DFT results

formula	case	theory	remark	result
reaction Si2H6* → 2 SiH3* on Co/Si-terminated CoSi(100) precovered with 0.6 iPr-dad per nm²	1.56 nm² cell, iPr-dad: 1,4-diisopropyl-1,4-diazabutadiene	optB88-vdW//rev-vdW-DF2	not checked against measurements; it may split as it lands	reaction energy relative to isolated adsorbed species, without coadsorbate interactions -0.27 eV
Si on Ga's site with added H near the interface of pseudomorphic Al0.25Ga0.75N on GaN(0001)	3.6 Å into the GaN from interface 1, the Ga face, (0001), of GaN against Al0.25Ga0.75N	TASK	one site in one model; shallow levels aren't counted; the passivant doesn't stay bonded at the defect	stable charge state at the VBM of GaN 2 e; charge state with the lowest formation energy for E$_F$ at the CBM of GaN 0.00 e